NbTa2VC3 (R3m)
functional: r2SCAN meta-GGA
heat of formation: -0.6 eV atom⁻¹

beta-PbO
functional: r2SCAN+rVV10
optical absorption threshold at 10 per micron: 2.993 eV
R(589 nm): 22.34 %
index of refraction at 589 nm: 2.792
optical extinction coefficient at a wavelength of 589 nm: 0.000
index of refraction at 193 nm: 1.963
optical extinction coefficient at a wavelength of 193 nm: 1.550
measured: refractive index = 2.51 (massicot, at 589 nm)

Zn$_2$In$_2$S$_5$ (R3m), -1.5% equibiaxial strain in (11-20)
functional: SevenNet-l3i5+D3(BJ) (machine-learned potential)
strain energy E$_s$: 2.701 meV per atom
average in-plane normal stress (+ tensile, − compressive): -1.311 GPa

ZrZnSnAl (Pmmm)
functional: DFT (PBEsol)
minimum optical phonon frequency ω$_{min}$ at the Γ point (imaginary modes negative): 120.5 cm-1

Pb$_3$HgS$_4$ (Pmm2)
functional: HSE06 hybrid DFT
calculated E$_g$ (direct): 0.930 eV

Ni$_3$Pb (Pm-3m)
functional: DFT (PBEsol)
R(589 nm): 65.02 %
index of refraction at 589 nm: 1.960
optical extinction coefficient at a wavelength of 589 nm: 3.695
index of refraction at 193 nm: 1.345
optical extinction coefficient at a wavelength of 193 nm: 1.954

InAlSe$_3$ (Cmc2$_1$)
functional: HSE06+D3
largest Al–ligand distance in the first coordination shell: 2.417 angstrom

6H hexagonal perovskite Ba$_3$SrTa$_2$O$_9$, +2.4% equibiaxial strain in (0001)
functional: DD-r2SCANH
calculated band-gap energy: 6.6 eV